BaGdO3 (Imma) | r²SCAN | spin-wave stiffness constant D 245 meV Å² | exchange constant A 7.1 pJ/m
tetragonal Ca₂IrCu₃Sn₄ (#115), 193Ir Mössbauer parameters | r²SCAN | Ir quadrupole splitting -0.97 mm/s | electric field gradient (EFG) V_zz at iridium nuclei -6.30 ×10²¹ V/m² | Ir quadrupolar asymmetry parameter η_Q 0.00
orthorhombic Zr₂TiIr₂In₃ (#38) | r²SCAN | electric field gradient (EFG) V_zz at iridium nuclei 21.8 ×10²¹ V/m² | Ir quadrupolar asymmetry parameter η_Q 0.23 | Ir quadrupolar coupling magnitude 430 MHz | maximum iridium nuclear quadrupole resonance (NQR) frequency 217 MHz
tetragonal La₅ZnGa₂ (#140) | r²SCAN | maximum gallium nuclear quadrupole resonance (NQR) frequency 2.55 MHz
hexagonal germanium dioxide, complex of F incorporated on the O sublattice and a H interstitial (F_O–Hᵢ) | PBE0 | (2+/0) charge transition level above the VBM 3.85 eV
Si₀.₀₆₂₅Ge₀.₉₃₇₅/In₀.₅Al₀.₅P interface on a (110) Ge substrate | HSE06 with spin–orbit coupling (remark: this method failed a lab check: barrier for electrons) | conduction band offset E_c(second layer) − E_c(first layer) 0.205 eV
F-43m NiMnSb(100) on I41md NbP(001) | r²SCAN+rVV10 (remark: the work of separation and contact potential missed their lab checks) | interfacial work of separation 2.52 J m-2 | Φ(film) − Φ(substrate) -0.59 eV
orthorhombic Ba₄CaMg₃ (#47) | r²SCAN | net magnetic moment μ 0.00 Bohr magnetons per atom
monoclinic YAu₂(SO₄)₄ (#12) | r²SCAN | rms displacement of S along the a axis at 298 K 0.096 Å | u_rms(S) along b at 298 K 0.083 Å | square root of the c-axis mean-square displacement (MSD) of S at 298 K 0.095 Å | rms displacement of O along the a axis at 298 K 0.116 Å | u_rms(O) along b at 298 K 0.114 Å | square root of the c-axis mean-square displacement (MSD) of O at 298 K 0.120 Å
rhombohedral Y₂Co₂Ni₁₅ (#166) | r²SCAN with spin–orbit coupling | magnetocrystalline anisotropy K 0.27 MJ/m³ | E_MAE 0.023 meV per magnetic atom | μ₀H_a 1.2 T | magnetic hardness parameter κ 1.03 | upper limit of the energy product 64 kJ/m³
orthorhombic LaIrZn₂ (#63) | r²SCAN | Ir quadrupolar coupling magnitude 653 MHz | maximum iridium nuclear quadrupole resonance (NQR) frequency 343 MHz
monoclinic Fe₅Rh₆Ge (#10) | r²SCAN with spin–orbit coupling | magnetocrystalline anisotropy K 0.066 MJ/m³ | E_MAE 0.013 meV per magnetic atom
trigonal AcAuSbH (#156) | r²SCAN | electric field gradient (EFG) V_zz at gold nuclei -11.4 ×10²¹ V/m² | Au quadrupolar asymmetry parameter η_Q 0.00 | Au quadrupolar coupling magnitude 151 MHz | maximum gold nuclear quadrupole resonance (NQR) frequency 75.5 MHz
monoclinic Ba₂AuZn₆Al (#12) | r²SCAN | electric field gradient (EFG) V_zz at gold nuclei 11.8 ×10²¹ V/m² | Au quadrupolar asymmetry parameter η_Q 0.81
tetragonal La₂IrPt₃Ga₄ (#115), 193Ir Mössbauer parameters | r²SCAN | Ir quadrupole splitting 0.97 mm/s | electric field gradient (EFG) V_zz at iridium nuclei 6.29 ×10²¹ V/m² | Ir quadrupolar asymmetry parameter η_Q 0.00
tetragonal MnTiN₂ (#141) | r²SCAN with spin–orbit coupling | orbital moment per Mn atom (M ∥ c) -0.007 μB | orbital magnetic moment of manganese with spins along the a axis 0.000 μB